r2SCAN+rVV10 with HSE06 band edges predicts that monoclinic Ga2O3(100) with a tetragonal LaOCl(001) overlayer has a valence-band edge of LaOCl above that of Ga2O3 of -0.261 eV and a conduction-band edge of LaOCl above that of Ga2O3 of 1.17 eV. r2SCAN+rVV10 with HSE06 band edges gives P42/nmc HfO2(100) on P-4m2 AlInAs2(100) [zincblende (110)] a valence-band edge of HfO2 above that of AlInAs2 of -4.03 eV and a conduction-band edge of HfO2 above that of AlInAs2 of 0.874 eV.